Relaxed structures from a DFT study of these cases:
- (cyclopentadienyl)tris(dimethylamido)zirconium adsorbed on a full inhibitor layer of (dimethylamino)trimethylsilane (bound by SiMe3(NMe2) + H* → SiC3H9* + C2H7N; 2.8 per nm²) on amorphous SiO2 with 4.1 OH per nm²
- the reaction O-H* + ZrCp(NMe2)3 → O-Zr(C5H5)(NMe2)2* + HNMe2 (ZrCp(NMe2)3 = (cyclopentadienyl)tris(dimethylamido)zirconium) at a full inhibitor layer of (dimethylamino)trimethylsilane (bound by SiMe3(NMe2) + H* → SiC3H9* + C2H7N; 2.8 per nm²) on amorphous SiO2 with 4.1 OH per nm²
- the reaction O-[C3H9Si]* + ZrCp(NMe2)3 → O-Zr(C5H5)(NMe2)2* + [C3H9Si]NMe2 (ZrCp(NMe2)3 = (cyclopentadienyl)tris(dimethylamido)zirconium) at a full inhibitor layer of (dimethylamino)trimethylsilane (bound by SiMe3(NMe2) + H* → SiC3H9* + C2H7N; 2.8 per nm²) on amorphous SiO2 with 4.1 OH per nm²
- (cyclopentadienyl)tris(dimethylamido)zirconium adsorbed on a full inhibitor layer of (dimethylamino)trimethylsilane (bound by SiMe3(NMe2) + H* → SiC3H9* + C2H7N; 2.8 per nm²), less one molecule per cell, on amorphous SiO2 with 4.1 OH per nm²
- the reaction O-H* + ZrCp(NMe2)3 → O-Zr(C5H5)(NMe2)2* + HNMe2 (ZrCp(NMe2)3 = (cyclopentadienyl)tris(dimethylamido)zirconium) at a full inhibitor layer of (dimethylamino)trimethylsilane (bound by SiMe3(NMe2) + H* → SiC3H9* + C2H7N; 2.8 per nm²), less one molecule per cell, on amorphous SiO2 with 4.1 OH per nm²
- the reaction O-[C3H9Si]* + ZrCp(NMe2)3 → O-Zr(C5H5)(NMe2)2* + [C3H9Si]NMe2 (ZrCp(NMe2)3 = (cyclopentadienyl)tris(dimethylamido)zirconium) at a full inhibitor layer of (dimethylamino)trimethylsilane (bound by SiMe3(NMe2) + H* → SiC3H9* + C2H7N; 2.8 per nm²), less one molecule per cell, on amorphous SiO2 with 4.1 OH per nm²

They can include metastable forms and reference structures, such as a clean host or a free molecule. Learned potentials proposed many of the starting structures, and made any amorphous part.

A slab (C23H67N3O60Si33Zr), relaxed in r2SCAN+rVV10 with the first 34 atoms held:
187
Lattice="12.0481 0 0 -0.1842 12.0409 0 0 0 32.5" pbc="T T F"
H 6.495 8.504 6
H 1.397 2.37 6.221
H 5.891 4.253 6.189
H 11.44 11.547 6.236
O 0.269 11.591 6.618
O 0.771 2.226 6.933
O 8.161 3.645 7.092
H 10.633 4.226 7.212
Si 6.606 3.958 7.436
Si 6.571 8.685 7.449
Si 0.771 0.764 7.654
O 7.192 10.182 7.744
H 2.94 4.14 7.884
Si 9.444 3.98 8.027
O 5.941 2.668 8.148
O 7.549 7.546 8.092
O 5.076 8.57 8.086
O 2.237 0.405 8.21
O 6.488 5.182 8.481
O 9.145 0.083 8.704
O 11.695 0.874 8.784
O 9.067 5.368 8.81
O 3.884 10.753 8.875
O 9.703 2.679 8.951
Si 7.654 6.183 8.968
Si 7.948 10.878 9.001
Si 3.326 0.06 9.347
Si 10.2 1.178 9.301
Si 4.285 9.267 9.312
O 8.806 9.659 9.647
O 2.968 8.441 9.835
O 6.863 11.426 10.101
O 5.329 9.28 10.562
O 2.308 11.819 10.685
Si 3.009 4.295 9.329
O 3.025 5.892 9.453
O 4.472 1.161 9.663
Si 5.359 2.516 9.659
O 4.374 3.74 9.991
O 1.796 3.598 10.152
O 7.289 6.459 10.511
Si 2.857 7.017 10.569
O 6.548 2.641 10.761
O 10.336 1.097 10.91
Si 9.209 9.488 11.214
O 1.415 6.767 11.271
O 10.684 10.033 11.515
O 11.749 3.248 11.586
O 4.145 7.029 11.574
Si 1.317 3.308 11.676
O 9.018 7.967 11.697
Si 7.107 11.48 11.719
O 9.05 3.175 11.775
Si 10.456 2.352 11.944
Si 7.684 7.081 11.934
Si 4.982 8.393 11.912
Si 7.6 2.463 11.977
Si 1.997 0.287 12.13
O 7.898 0.879 12.075
O 8.191 10.367 12.096
O 1.993 1.92 12.216
O 0.306 11.847 12.378
O 6.422 7.962 12.522
O 1.74 4.565 12.642
Si 1.193 6.104 12.744
Si 11.387 10.646 12.836
O 5.898 11.233 12.773
O 4.011 9.238 12.881
O 8.007 5.951 13.024
O 2.74 11.589 13.237
O 7.051 2.872 13.447
O 11.739 6.079 13.353
O 0.22 9.402 13.39
O 10.693 1.844 13.451
O 1.949 7.198 13.693
Si 3.36 10.266 13.947
O 10.328 11.303 13.896
Si 1.143 8.471 14.348
Si 5.911 11.337 14.417
Si 10.191 0.75 14.534
Si 8.349 6.16 14.605
O 9.731 7.009 14.729
O 6.066 0.856 14.819
O 8.641 1.147 14.833
Si 7.239 1.959 14.791
H 4.179 3.334 14.786
H 5 4.9 14.789
H 6.682 7.631 14.75
Si 11.257 6.512 14.867
O 2.296 9.47 14.877
H 1.957 0.869 15.038
O 4.507 10.748 14.956
O 7.104 10.529 15.12
O 7.126 6.975 15.299
C 4.502 4.162 15.423
O 8.661 4.795 15.366
O 0.117 7.782 15.391
H 1.324 2.432 15.549
H 7.985 4.177 15.695
H 3.602 4.63 15.834
O 10.937 0.86 15.946
C 1.644 1.45 15.908
O 11.466 5.302 15.889
O 7.001 2.913 16.079
H 0.071 10.262 16.074
H 9.867 10.159 16.302
H 9.179 8.544 16.369
H 2.527 1.587 16.535
Si 7.459 10.275 16.744
Si 0.272 0.589 16.823
Si 5.617 3.58 16.791
C 9.145 9.53 16.826
C 0.382 10.798 16.968
H 5.153 9.501 17.139
H 1.439 10.583 17.136
H 6.273 8.141 17.193
H 8.441 0.534 17.319
H 4.592 1.375 17.289
H 10.127 2.938 17.313
H 6.796 5.71 17.313
H 1.388 3.687 17.454
Si 11.391 5.081 17.535
C 6.142 9.185 17.475
H 6.706 0.38 17.626
C 7.478 11.897 17.671
C 4.804 2.288 17.848
H 9.101 4.284 17.806
H 1.762 5.375 17.795
H 3.332 7.218 17.751
H 11.86 10.38 17.801
C 10.08 3.826 17.946
C 6.211 4.975 17.867
H 9.47 9.441 17.866
C 1.066 4.563 18.018
H 11.523 7.529 18.025
H 3.03 8.931 18.035
H 3.857 2.668 18.243
H 9.871 6.922 18.166
H 5.351 5.504 18.289
H 3.788 11.011 18.349
C 10.919 6.685 18.364
H 1.768 7.742 18.397
C 2.852 7.935 18.437
C 0.053 1.198 18.565
H 6.159 9.248 18.568
H 5.429 2.026 18.703
H -0.008 2.277 18.67
H 6.811 4.602 18.7
H 7.684 11.677 18.724
H 11.199 0.762 19.004
H 10.157 3.508 18.989
H 1.157 4.333 19.082
H 0.908 0.851 19.153
H 11.035 6.598 19.449
C 3.684 11.162 19.413
H 3.537 5.694 19.66
H 7.414 7.605 19.838
N 3.37 7.804 19.781
H 1.592 10.511 19.818
H 5.693 11.915 19.982
C 2.526 10.91 20.187
H 2.01 6.273 20.328
C 3.092 6.475 20.296
C 4.691 11.642 20.277
H 8.072 9.89 20.42
H 5.929 6.932 20.516
C 6.764 7.604 20.728
Zr 4.24 9.206 21.041
N 6.292 8.94 21.052
H 3.49 6.356 21.305
C 7.41 9.818 21.3
C 2.819 11.244 21.531
H 7.347 7.174 21.557
H 7.076 10.823 21.558
C 4.16 11.695 21.585
H 8.032 9.449 22.13
H 1.772 8.414 22.379
H 2.145 11.159 22.369
H 4.686 12.007 22.476
N 3.811 8.428 22.901
C 2.418 8.247 23.248
H 2.223 7.224 23.603
H 5.719 8.328 23.745
C 4.676 8.205 24.036
H 2.092 8.936 24.044
H 4.55 7.189 24.44
H 4.464 8.904 24.862

A slab (C23H67N3O60Si33Zr), relaxed in r2SCAN+rVV10 with the first 34 atoms held:
187
Lattice="12.0481 0 0 -0.1842 12.0409 0 0 0 32.5" pbc="T T F"
H 6.495 8.504 6
H 1.397 2.37 6.221
H 5.891 4.253 6.189
H 11.44 11.547 6.236
O 0.269 11.591 6.618
O 0.771 2.226 6.933
O 8.161 3.645 7.092
H 10.633 4.226 7.212
Si 6.606 3.958 7.436
Si 6.571 8.685 7.449
Si 0.771 0.764 7.654
O 7.192 10.182 7.744
H 2.94 4.14 7.884
Si 9.444 3.98 8.027
O 5.941 2.668 8.148
O 7.549 7.546 8.092
O 5.076 8.57 8.086
O 2.237 0.405 8.21
O 6.488 5.182 8.481
O 9.145 0.083 8.704
O 11.695 0.874 8.784
O 9.067 5.368 8.81
O 3.884 10.753 8.875
O 9.703 2.679 8.951
Si 7.654 6.183 8.968
Si 7.948 10.878 9.001
Si 3.326 0.06 9.347
Si 10.2 1.178 9.301
Si 4.285 9.267 9.312
O 8.806 9.659 9.647
O 2.968 8.441 9.835
O 6.863 11.426 10.101
O 5.329 9.28 10.562
O 2.308 11.819 10.685
Si 3.007 4.299 9.329
O 3.018 5.896 9.457
O 4.471 1.163 9.663
Si 5.357 2.518 9.658
O 4.373 3.744 9.988
O 1.796 3.604 10.153
O 7.299 6.457 10.515
Si 2.854 7.019 10.574
O 6.543 2.645 10.762
O 10.334 1.098 10.908
Si 9.216 9.489 11.212
O 1.413 6.777 11.282
O 10.689 10.043 11.502
O 11.745 3.257 11.572
O 4.145 7.029 11.574
Si 1.313 3.317 11.677
O 9.023 7.97 11.702
Si 7.113 11.475 11.718
O 9.045 3.178 11.769
Si 10.454 2.36 11.934
Si 7.689 7.08 11.941
Si 4.98 8.395 11.913
Si 7.598 2.464 11.974
Si 2.001 0.297 12.128
O 7.891 0.88 12.072
O 8.205 10.372 12.096
O 1.993 1.93 12.216
O 0.309 11.86 12.373
O 6.422 7.963 12.522
O 1.727 4.574 12.647
Si 1.183 6.114 12.754
Si 11.394 10.654 12.824
O 5.915 11.206 12.779
O 4.001 9.235 12.88
O 8.01 5.958 13.042
O 2.752 11.599 13.23
O 10.697 1.852 13.437
O 7.055 2.867 13.449
O 11.729 6.092 13.364
O 0.229 9.407 13.36
O 1.941 7.207 13.706
Si 3.357 10.272 13.944
O 10.342 11.304 13.895
Si 1.136 8.491 14.344
Si 5.926 11.309 14.422
Si 10.209 0.758 14.523
Si 8.333 6.161 14.631
H 6.654 7.614 14.725
O 6.088 0.83 14.814
O 8.654 1.132 14.816
Si 7.255 1.94 14.782
H 4.137 2.961 14.798
H 4.809 4.597 14.751
O 9.72 6.999 14.764
Si 11.255 6.53 14.881
O 2.28 9.496 14.879
O 4.512 10.737 14.949
H 1.991 0.553 15.198
O 7.1 10.491 15.153
O 7.088 6.973 15.299
C 4.382 3.834 15.408
O 8.635 4.804 15.411
O 0.095 7.822 15.381
H 7.957 4.182 15.732
H 1.586 2.173 15.752
H 3.444 4.229 15.809
O 10.962 0.911 15.922
O 11.529 5.344 15.919
C 1.725 1.139 16.079
O 7.003 2.879 16.08
H 11.775 10.182 16.078
H 9.628 9.303 16.266
H 2.578 1.104 16.759
Si 5.558 3.409 16.782
Si 7.39 10.246 16.791
Si 0.192 0.463 16.884
H 8.554 8.086 16.951
C 8.85 9.132 17.01
C 0.056 10.654 17.003
H 5.701 8.474 17.15
H 6.407 5.703 17.21
H 1.066 10.306 17.227
H 8.857 0.29 17.265
H 4.769 1.123 17.314
H 1.511 3.613 17.449
H 4.976 10.073 17.365
H 7.137 0.554 17.547
H 10.177 3.14 17.472
Si 11.603 5.172 17.57
C 5.871 9.477 17.551
C 7.758 11.866 17.636
H 2.001 5.295 17.68
C 5.992 4.891 17.809
H 11.45 10.292 17.799
C 4.909 2.05 17.875
C 1.265 4.539 17.97
H 9.273 4.57 17.958
H 9.282 9.314 17.998
C 10.219 4.042 18.086
H 0.135 7.529 18.126
H 10.44 7.287 18.151
H 3.941 2.337 18.298
H 5.087 5.266 18.294
C 11.396 6.825 18.404
C 11.976 1.135 18.596
H 6.706 4.634 18.596
H 3.09 9.048 18.603
H 6.002 9.391 18.635
H 5.589 1.852 18.708
H 0.079 2.208 18.683
H 7.901 11.663 18.702
H 10.966 0.904 18.946
H 1.379 4.362 19.043
H 4.056 11.511 19.046
H 10.307 3.744 19.134
H 0.634 0.634 19.266
C 2.737 9.741 19.353
H 11.419 6.694 19.491
H 4.632 7.557 19.625
C 3.239 11.045 19.575
H 3.628 6.198 20.173
H 1.099 8.608 20.349
C 1.682 9.514 20.27
H 6.653 0.048 20.418
C 4.439 6.887 20.468
H 7.491 9.826 20.47
H 5.344 6.277 20.61
C 2.502 11.62 20.634
H 2.828 0.567 21.049
C 1.54 10.673 21.064
C 6.973 9.655 21.427
C 6.02 11.841 21.393
H 5.289 0.388 21.497
H 6.762 8.588 21.514
N 5.75 10.425 21.522
N 4.117 7.627 21.668
Zr 3.839 9.669 21.696
H 0.825 10.818 21.86
H 6.905 0.144 22.169
H 7.68 9.93 22.224
H 3.108 6.008 22.591
C 3.916 6.729 22.788
H 4.824 6.143 22.993
H 1.571 9.012 23.521
H 3.667 7.288 23.69
N 3.411 10.021 23.681
C 2.137 9.621 24.234
H 5.147 11.067 24.203
H 1.509 10.484 24.509
C 4.185 10.787 24.633
H 3.662 11.706 24.942
H 2.27 9.014 25.142
H 4.378 10.206 25.548

A slab (C23H67N3O60Si33Zr), relaxed in r2SCAN+rVV10 with the first 34 atoms held:
187
Lattice="12.0481 0 0 -0.1842 12.0409 0 0 0 32.5" pbc="T T F"
H 6.495 8.504 6
H 1.397 2.37 6.221
H 5.891 4.253 6.189
H 11.44 11.547 6.236
O 0.269 11.591 6.618
O 0.771 2.226 6.933
O 8.161 3.645 7.092
H 10.633 4.226 7.212
Si 6.606 3.958 7.436
Si 6.571 8.685 7.449
Si 0.771 0.764 7.654
O 7.192 10.182 7.744
H 2.94 4.14 7.884
Si 9.444 3.98 8.027
O 5.941 2.668 8.148
O 7.549 7.546 8.092
O 5.076 8.57 8.086
O 2.237 0.405 8.21
O 6.488 5.182 8.481
O 9.145 0.083 8.704
O 11.695 0.874 8.784
O 9.067 5.368 8.81
O 3.884 10.753 8.875
O 9.703 2.679 8.951
Si 7.654 6.183 8.968
Si 7.948 10.878 9.001
Si 3.326 0.06 9.347
Si 10.2 1.178 9.301
Si 4.285 9.267 9.312
O 8.806 9.659 9.647
O 2.968 8.441 9.835
O 6.863 11.426 10.101
O 5.329 9.28 10.562
O 2.308 11.819 10.685
Si 3.007 4.3 9.329
O 3.019 5.896 9.457
O 4.471 1.163 9.663
Si 5.356 2.518 9.658
O 4.373 3.744 9.988
O 1.796 3.606 10.154
O 7.297 6.459 10.514
Si 2.854 7.02 10.575
O 6.542 2.646 10.764
O 10.332 1.096 10.908
Si 9.218 9.488 11.211
O 1.413 6.779 11.282
O 10.691 10.043 11.497
O 11.745 3.255 11.57
O 4.144 7.03 11.576
Si 1.312 3.318 11.677
O 9.023 7.97 11.702
Si 7.114 11.473 11.719
O 9.045 3.177 11.764
Si 10.453 2.359 11.932
Si 7.689 7.08 11.94
Si 4.98 8.395 11.914
Si 7.599 2.463 11.973
Si 2.002 0.301 12.127
O 7.89 0.879 12.071
O 8.21 10.374 12.096
O 1.996 1.933 12.216
O 0.308 11.867 12.366
O 6.422 7.963 12.524
O 1.72 4.576 12.649
Si 1.177 6.117 12.753
Si 11.398 10.657 12.816
O 5.921 11.199 12.784
O 4 9.235 12.882
O 8.01 5.954 13.036
O 2.748 11.599 13.23
O 0.242 9.413 13.346
O 10.695 1.852 13.436
O 11.719 6.104 13.355
O 7.064 2.863 13.452
O 1.936 7.206 13.71
Si 3.356 10.273 13.945
O 10.35 11.302 13.894
Si 1.134 8.494 14.34
Si 5.927 11.304 14.428
Si 10.217 0.755 14.522
Si 8.329 6.152 14.627
H 4.86 4.608 14.749
H 6.629 7.576 14.722
O 6.094 0.827 14.814
O 8.66 1.117 14.818
Si 7.266 1.932 14.781
H 4.158 2.985 14.805
O 9.706 7.008 14.761
Si 11.242 6.541 14.872
O 2.277 9.498 14.883
O 4.509 10.74 14.95
H 1.977 0.416 15.247
O 7.094 10.484 15.169
O 7.069 6.938 15.295
C 4.419 3.857 15.411
O 8.651 4.794 15.398
O 0.082 7.833 15.371
H 7.981 4.168 15.726
H 1.681 2.049 15.82
H 3.489 4.27 15.81
O 10.98 0.916 15.916
O 11.521 5.355 15.907
C 1.745 1.005 16.136
O 7.028 2.872 16.079
H 11.588 10.175 16.074
H 9.542 9.178 16.35
H 2.59 0.907 16.821
Si 5.589 3.409 16.783
Si 7.336 10.231 16.817
Si 0.163 0.414 16.912
H 8.404 8.021 17.037
H 5.439 8.656 16.968
C -0.075 10.598 17.001
C 8.743 9.055 17.08
H 0.914 10.172 17.174
H 8.897 0.205 17.336
H 4.79 1.115 17.316
H 6.377 5.721 17.264
H 1.42 3.503 17.376
H 7.18 0.574 17.493
H 10.126 3.192 17.504
C 5.771 9.527 17.538
H 4.957 10.253 17.541
H 2.027 5.152 17.552
Si 11.624 5.172 17.553
C 7.749 11.844 17.655
C 6.042 4.86 17.845
H 11.319 10.257 17.805
C 4.924 2.05 17.864
C 1.261 4.449 17.893
H 9.278 4.66 17.982
C 10.208 4.101 18.104
H 0.263 7.503 18.073
H 9.161 9.24 18.074
H 10.56 7.33 18.16
H 3.953 2.349 18.269
H 5.164 5.165 18.421
C 11.507 6.836 18.389
H 4.023 7.167 18.4
H 2.838 10.698 18.409
H 2.775 8.403 18.53
C 11.924 1.112 18.609
H 6.824 4.589 18.558
H 5.935 9.205 18.571
H 5.597 1.864 18.705
H -0.009 2.192 18.659
H 7.802 11.662 18.734
H 10.918 0.863 18.957
H 1.421 4.279 18.962
C 3.247 7.577 19.062
H 10.301 3.815 19.155
H 2.494 6.788 19.208
H 0.59 0.661 19.303
C 2.532 10.937 19.417
H 11.567 6.715 19.475
H 4.027 0.616 19.913
H 0.963 9.411 19.853
C 1.547 10.26 20.178
C 3.062 11.976 20.211
N 3.804 8.006 20.325
H 5.33 6.534 20.41
H 7.455 10.022 20.476
H 6.87 0.305 20.83
C 4.456 6.883 20.981
H 3.771 6.026 21.081
H 6.493 8.688 21.126
C 6.811 9.716 21.317
Zr 3.77 9.793 21.373
C 1.474 10.881 21.445
N 5.672 10.6 21.471
C 2.414 11.942 21.467
C 6.112 11.958 21.688
H 5.451 0.585 21.857
H 4.794 7.156 21.984
H 7.441 9.71 22.22
H 2.789 0.559 22.303
H 0.827 10.592 22.26
H 6.77 12.028 22.568
H 1.927 7.954 22.727
N 3.562 9.136 23.32
C 2.441 8.278 23.639
H 2.767 7.368 24.167
H 5.109 10.196 24.241
H 1.699 8.778 24.282
C 4.26 9.566 24.509
H 4.642 8.706 25.082
H 3.609 10.137 25.19

A slab (C12H44O60Si33), relaxed in r2SCAN+rVV10 with the first 34 atoms held:
149
Lattice="12.0481 0 0 -0.1842 12.0409 0 0 0 27.5" pbc="T T F"
H 6.495 8.504 6
H 1.397 2.37 6.221
H 5.891 4.253 6.189
H 11.44 11.547 6.235
O 0.269 11.591 6.618
O 0.771 2.226 6.933
O 8.161 3.645 7.092
H 10.633 4.226 7.212
Si 6.606 3.958 7.436
Si 6.571 8.685 7.449
Si 0.771 0.764 7.654
O 7.192 10.182 7.743
H 2.94 4.14 7.884
Si 9.444 3.98 8.027
O 5.941 2.668 8.148
O 7.549 7.546 8.092
O 5.076 8.57 8.086
O 2.237 0.405 8.21
O 6.488 5.182 8.481
O 9.145 0.083 8.704
O 11.695 0.874 8.784
O 9.067 5.368 8.81
O 3.884 10.753 8.875
O 9.703 2.679 8.951
Si 7.654 6.183 8.968
Si 7.948 10.878 9
Si 3.326 0.06 9.347
Si 10.2 1.178 9.301
Si 4.285 9.267 9.312
O 8.806 9.659 9.647
O 2.968 8.441 9.835
O 6.863 11.426 10.101
O 5.329 9.28 10.562
O 2.308 11.819 10.685
Si 3.008 4.298 9.329
O 3.025 5.895 9.454
O 4.472 1.161 9.663
Si 5.357 2.517 9.658
O 4.372 3.741 9.991
O 1.793 3.605 10.151
O 7.296 6.459 10.514
Si 2.855 7.018 10.571
O 6.546 2.644 10.76
O 10.333 1.098 10.91
Si 9.209 9.491 11.215
O 1.413 6.768 11.272
O 10.681 10.045 11.509
O 11.748 3.251 11.583
O 4.143 7.03 11.575
Si 1.316 3.313 11.675
O 9.019 7.971 11.704
Si 7.107 11.481 11.718
O 9.048 3.178 11.77
Si 10.453 2.357 11.94
Si 7.685 7.08 11.94
Si 4.98 8.395 11.912
Si 7.598 2.467 11.974
Si 1.998 0.294 12.127
O 7.892 0.883 12.074
O 8.194 10.372 12.097
O 1.997 1.927 12.212
O 0.304 11.862 12.374
O 6.42 7.961 12.524
O 1.734 4.569 12.644
Si 1.187 6.108 12.746
Si 11.388 10.658 12.829
O 5.9 11.226 12.771
O 4.005 9.242 12.876
O 8.005 5.954 13.036
O 2.741 11.598 13.237
O 10.687 1.852 13.449
O 7.052 2.879 13.445
O 11.734 6.084 13.358
O 0.226 9.413 13.368
O 1.942 7.203 13.694
Si 3.358 10.271 13.943
O 10.335 11.311 13.899
Si 1.139 8.484 14.337
Si 5.909 11.336 14.415
Si 10.187 0.759 14.532
Si 8.343 6.148 14.622
O 9.725 6.994 14.749
O 6.058 0.858 14.802
O 8.634 1.143 14.825
Si 7.236 1.958 14.783
H 4.152 3.174 14.767
H 4.902 4.776 14.791
H 6.669 7.604 14.755
Si 11.259 6.525 14.873
O 2.291 9.479 14.87
H 1.896 0.954 14.961
O 4.508 10.745 14.952
O 7.1 10.54 15.134
O 7.115 6.96 15.316
C 4.429 4.011 15.414
O 8.652 4.782 15.384
O 0.102 7.813 15.378
H 1.293 2.498 15.559
H 7.969 4.176 15.724
H 3.504 4.435 15.815
O 10.925 0.888 15.947
C 1.623 1.501 15.865
O 11.512 5.334 15.91
H 0.074 10.306 16.042
O 6.986 2.898 16.08
H 9.82 9.954 16.208
H 2.533 1.61 16.456
H 9.029 8.415 16.499
Si 0.276 0.624 16.8
Si 5.562 3.477 16.788
C 9.089 9.445 16.838
Si 7.454 10.296 16.759
C 0.367 10.834 16.948
H 5.929 8.351 17.008
H 1.414 10.598 17.151
H 4.624 1.221 17.264
H 6.527 5.706 17.301
H 8.64 0.46 17.364
H 10.218 3.032 17.386
H 6.882 0.507 17.53
H 1.542 3.8 17.506
C 6.082 9.298 17.527
H 5.138 9.847 17.522
Si 11.5 5.164 17.564
C 7.58 11.922 17.663
C 4.81 2.134 17.834
H 1.864 5.512 17.788
H 11.811 10.426 17.761
H 9.214 4.392 17.874
C 6.072 4.894 17.871
H 9.467 9.452 17.864
C 10.19 3.924 18.015
C 1.193 4.686 18.038
H 11.743 7.593 18.071
H 3.856 2.482 18.239
H 10.055 7.084 18.156
H 5.196 5.302 18.383
C 11.08 6.784 18.383
C 0.094 1.249 18.542
H 0.131 2.33 18.646
H 6.778 4.565 18.637
H 6.331 9.067 18.566
H 5.455 1.885 18.68
H 7.668 11.71 18.734
H 11.204 0.896 18.978
H 0.911 0.827 19.136
H 10.27 3.612 19.059
H 1.285 4.496 19.111
H 11.157 6.679 19.469

A slab (C23H67N3O60Si33Zr), relaxed in r2SCAN+rVV10 with the first 34 atoms held:
187
Lattice="12.0481 0 0 -0.1842 12.0409 0 0 0 32.5" pbc="T T F"
H 6.495 8.504 6
H 1.397 2.37 6.221
H 5.891 4.253 6.189
H 11.44 11.547 6.236
O 0.269 11.591 6.618
O 0.771 2.226 6.933
O 8.161 3.645 7.092
H 10.633 4.226 7.212
Si 6.606 3.958 7.436
Si 6.571 8.685 7.449
Si 0.771 0.764 7.654
O 7.192 10.182 7.744
H 2.94 4.14 7.884
Si 9.444 3.98 8.027
O 5.941 2.668 8.148
O 7.549 7.546 8.092
O 5.076 8.57 8.086
O 2.237 0.405 8.21
O 6.488 5.182 8.481
O 9.145 0.083 8.704
O 11.695 0.874 8.784
O 9.067 5.368 8.81
O 3.884 10.753 8.875
O 9.703 2.679 8.951
Si 7.654 6.183 8.968
Si 7.948 10.878 9.001
Si 3.326 0.06 9.347
Si 10.2 1.178 9.301
Si 4.285 9.267 9.312
O 8.806 9.659 9.647
O 2.968 8.441 9.835
O 6.863 11.426 10.101
O 5.329 9.28 10.562
O 2.308 11.819 10.685
Si 3.035 4.306 9.318
O 3.101 5.901 9.422
Si 5.352 2.504 9.638
O 4.472 1.154 9.658
O 4.378 3.725 10.005
O 1.798 3.632 10.117
Si 2.874 7.01 10.542
O 7.416 6.391 10.607
O 6.596 2.611 10.658
O 10.352 1.104 10.909
O 1.402 6.737 11.173
Si 9.188 9.477 11.222
O 10.649 10.081 11.482
O 9.095 3.209 11.634
Si 1.349 3.34 11.648
O 11.782 3.277 11.573
O 4.125 7.036 11.587
Si 7.112 11.491 11.7
Si 7.66 2.484 11.846
O 9.037 7.972 11.756
Si 10.482 2.39 11.904
Si 4.973 8.401 11.918
Si 1.934 0.319 12.091
O 7.904 0.895 12.076
Si 7.715 7.073 12.088
O 8.169 10.364 12.102
O 2.006 1.946 12.173
O 0.216 11.952 12.316
O 6.406 7.975 12.511
O 1.81 4.598 12.596
Si 1.2 6.119 12.661
O 5.843 11.215 12.66
Si 11.307 10.748 12.797
O 3.984 9.254 12.877
O 2.607 11.578 13.205
O 7.119 3.032 13.255
O 11.764 6.002 13.296
O 10.624 1.95 13.445
O 0.158 9.539 13.388
O 8.007 6.246 13.474
O 1.878 7.292 13.577
H 4.142 2.837 13.715
O 10.21 11.411 13.817
Si 3.277 10.285 13.901
H 5.973 5.331 14.019
H 4.278 5.667 14.306
Si 1.059 8.536 14.28
Si 5.791 11.457 14.273
Si 10.106 0.84 14.508
O 6.03 0.997 14.47
Si 7.174 2.113 14.595
C 3.886 2.867 14.777
H 2.929 3.396 14.85
C 5.229 5.466 14.805
H 7.908 8.971 14.818
O 8.58 1.337 14.868
Si 11.538 6.289 14.9
O 2.236 9.487 14.858
O 4.389 10.921 14.855
Si 8.475 6.715 15.034
O 8.613 8.337 15.002
H 3.747 1.847 15.125
O 9.992 6.151 15.181
O 6.908 10.715 15.16
O 0.03 7.795 15.277
H 1.921 0.193 15.436
H 5.517 6.331 15.4
O 6.669 3.121 15.741
Si 5.135 3.857 15.732
O 0.352 5.284 15.82
O 10.903 0.879 15.893
H 9.682 3.771 15.921
H 3.257 6.28 15.92
H 1.561 1.814 16.004
H 11.265 9.997 15.966
C 1.616 0.77 16.31
O 7.798 6.173 16.403
H 2.432 7.646 16.66
H 5.845 8.368 16.715
C 2.727 6.605 16.809
H 4.557 9.563 16.824
Si 6.67 10.745 16.847
Si 12.015 0.183 16.917
H 0.693 9.952 16.941
C 11.736 10.376 16.873
H 7.794 3.674 16.952
C 9.815 3.667 16.996
H 9.038 10.182 16.967
H 4.84 0.174 17.064
H 2.403 0.673 17.062
H 8.731 11.913 17.086
H 6.31 1.143 17.212
H 10.317 2.722 17.191
Si 1.218 5.602 17.217
C 5.545 9.297 17.206
H 2.168 3.301 17.334
H 10.468 4.481 17.317
C 5.864 0.178 17.44
C 8.404 10.93 17.436
C 4.769 3.843 17.545
H 3.43 6.601 17.643
H 9.938 7.956 17.62
N 8.506 3.72 17.682
H 11.155 9.999 17.714
H 4.531 2.819 17.845
H 3.938 4.478 17.826
C 1.509 3.917 17.94
H 0.545 3.411 17.986
H 0.14 7.654 18.023
H 7.331 8.173 17.959
H 8.416 1.635 18.053
H 5.643 4.171 18.112
H 5.45 9.114 18.276
C 0.298 6.655 18.433
H 5.819 0.092 18.532
Zr 8.28 5.871 18.515
H 5.422 6.85 18.452
H 8.535 10.87 18.516
C 8.249 2.582 18.574
C 9.454 8.172 18.568
C 11.659 0.7 18.67
H 11.387 6.275 18.782
C 8.048 8.291 18.755
H 11.804 1.756 18.887
H 7.212 2.622 18.905
H 10.644 0.415 18.958
H 1.917 3.959 18.952
H 0.292 0.141 19.32
H 10.858 3.541 19.285
H 0.943 6.768 19.313
H 8.893 2.62 19.448
C 5.423 6.379 19.436
H 4.498 5.793 19.526
N 6.588 5.541 19.612
C 10.073 8.723 19.71
N 9.614 5.117 19.886
H 11.137 8.776 19.89
C 7.823 8.89 20.012
C 10.659 4.164 20.151
H 5.388 7.176 20.194
H 11.599 4.665 20.424
H 6.858 9.097 20.456
C 9.072 9.171 20.584
H 5.592 4.06 20.724
C 6.459 4.733 20.806
H 8.606 6.683 20.914
H 10.396 3.503 20.991
H 7.35 4.125 20.963
C 9.417 5.956 21.058
H 10.313 6.547 21.285
H 9.236 9.601 21.563
H 6.304 5.356 21.699
H 9.159 5.347 21.936
